| Compound | Symmetry | Case | Functional | Result |
|---|---|---|---|---|
| Li₂SnS₃ | Imm2 | - | PBEsol | lowest optical phonon at the zone centre (negative if imaginary) 79.15 cm⁻¹; mean electronic relative permittivity 4.983; mean lattice thermal conductivity at 300 K 8.313 W/(m K); mean lattice thermal conductivity at 300 K with a single isotope of each element 8.541 W/(m K); long-wavelength refractive index (mean over directions) 2.232 |
| Rb₃YCl₆ | R-3 | - | LDA | lowest optical phonon at the zone centre (negative if imaginary) 50.53 cm⁻¹ |
| CuSn₂ | Fm-3m | - | PBEsol | lowest optical phonon at the zone centre (negative if imaginary) 116.5 cm⁻¹ |
| Pb₆MgSe₇ | I4/mmm | constrained to the Pb₆CdSe₇ lattice | r2SCAN | lowest optical phonon at the zone centre (negative if imaginary) -107.7 cm⁻¹ |
| Al₄TeSeS₂ | R3m | - | r²SCAN+D3(BJ) | lowest optical phonon at the zone centre (negative if imaginary) 21.56 cm⁻¹ |
| LaAgMo2O8 | I-4 | +3% biaxial strain in the (001) plane | r2SCAN | lowest optical phonon at the zone centre (negative if imaginary) 65.27 cm⁻¹; mean electronic relative permittivity 4.331; long-wavelength refractive index (mean over directions) 2.081; birefringence (extraordinary less ordinary index) -0.026 |
| Zr₂Ti₂GeSi | P4mm | (001) plane strained biaxially by -1% | PBEsol | lowest optical phonon at the zone centre (negative if imaginary) 134.2 cm⁻¹ |
| SrIn₂H₂ | P-3m1 | - | PBEsol | lowest optical phonon at the zone centre (negative if imaginary) 82.63 cm⁻¹ |